When an O atom (bonded to 3 In and 2 Zn; to 3 In and 1 Zn without the defect; 3.98 Å from the defect) at an O vacancy (charge +2; the missing O was bonded to 2 In and 1 Zn; nearest metals In at 2.0 Å, In at 2.1 Å, Zn at 2.3 Å, Ga at 3.1 Å and Zn at 3.2 Å) in amorphous InGaZnO₄ with a low mass density of 5.24 g cm⁻³ is calculated with LAK on r²SCAN geometries (remark: such values missed their lab check; a learned potential made the glass; includes a lasting rearrangement of the glass), the quadrupole coupling C_Q of ¹⁷O is -0.58 MHz.